1. C5H4O3 (P21/c), at 6 GPa: HSE06+D3 calculated smallest direct gap 4.341 eV, m_h* (harmonic average over directions) 3.194 m_0